{"compound": "Hf0.5Zr0.5O2 doped with 12.5% Nb (cation-site basis) in the polar orthorhombic Pca2_1 phase, with 3.12% cation vacancies (cation-site basis) as charge compensation", "system": "stress-free boundary conditions, one quasirandom Zr14Hf13Nb4O64 simulation cell, whole-cell polarization switching that swaps polar and spacer layers", "method": "r²SCAN+rVV10", "remark": "not checked against measurements; the band's highest image may be no saddle", "switching barrier E_b [meV per formula unit]": 57.1}
{"compound": "wurtzite Al0.67Sc0.33N with Mg on 8.33% of the cation sites and Ti on 8.33% of the cation sites", "system": "stress-free, one quasi-random Al24Sc16Ti4Mg4N48 cell, uniform polarization reversal through the layered hexagonal structure", "method": "HSE06 on r²SCAN+rVV10 geometries", "remark": "not checked against measurements", "switching barrier E_b [meV per formula unit]": 30.0}